CN overlayer on NiSi(010) (mixed Ni/Si termination, b < a < c), periodic surface cell of 1.16 square nanometres | rev-vdW-DF2 (remark: not checked against measurements; the surface itself rearranges) | adlayer energy of formation normalized per adsorbate, 3.5 adsorbates per nm², reference gases CH₄, NH₃ and H₂: 2.06 eV
P adlayer on the Si-terminated t-MoSi₂(112) surface, periodic surface cell of 1.24 square nanometres | RPBE//rev-vdW-DF2 (remark: not checked against measurements; the surface itself rearranges; may be far too high, as forms that rebuild the surface were set aside) | average formation energy per adsorbate at a coverage of 14.5 nm⁻², relative to gas-phase PH₃ and H₂: -0.13 eV
CHC-covered Si-terminated CoSi₂(111), periodic surface cell of 1.12 square nanometres | RPBE//rev-vdW-DF2 (remark: not checked against measurements; the surface itself rearranges; lies above a mixture of thinner and denser layers in rev-vdW-DF2) | average formation energy per adsorbate at a coverage of 10.8 nm⁻², relative to gas-phase CH₄ and H₂: 4.48 eV
adsorbed CHC layer on the Si-terminated (210) surface of TiSi (lattice constants b < c < a), periodic surface cell of 0.97 square nanometres | rev-vdW-DF2 (remark: not checked against measurements; the surface itself rearranges; at best metastable in rev-vdW-DF2) | average formation energy per adsorbate at a coverage of 10.3 nm⁻², relative to gas-phase CH₄ and H₂: 3.64 eV
CH₃CH(CH₂)CH₃ on NiAl(110) with mixed Al/Ni termination, periodic surface cell of 0.94 square nanometres | optB88-vdW//rev-vdW-DF2 (remark: not checked against measurements; the surface itself rearranges; at best metastable in rev-vdW-DF2; a forced packing, past saturation) | average formation energy per adsorbate at a coverage of 7.5 nm⁻², relative to gas-phase CH₄ and H₂: 4.49 eV
an adlayer of atomic I on Al-terminated Al3Ti(110), 1.4 nm² cell | rev-vdW-DF2 (remark: not checked against measurements) | mean reaction energy per adsorbate for forming the adlayer from I2(g), at 5.7 nm⁻²: -1.51 eV | mean reaction energy per adsorbate for forming the adlayer from I2(g), at 6.4 nm⁻²: -1.45 eV
adlayer of iPr-amd on Al-terminated θ-CuAl2(001), 1.83 nm² cell, iPr-amd: N,N'-diisopropylacetamidinate | r²SCAN+rVV10//rev-vdW-DF2 (remark: not checked against measurements; the surface itself rearranges; at best metastable in rev-vdW-DF2; may be far too high, as forms that rebuild the surface were set aside) | adlayer energy of formation normalized per adsorbate, 2.7 adsorbates per nm², reference gases CH₄, NH₃ and H₂: 7.61 eV
an adlayer of NH on Ru(10-11), 0.93 nm² cell | r²SCAN+rVV10//rev-vdW-DF2 (remark: at best metastable in rev-vdW-DF2; lies above a mixture of thinner and denser layers in rev-vdW-DF2) | average formation energy per adsorbate at a coverage of 14.0 nm⁻², relative to gas-phase NH₃ and H₂: 0.06 eV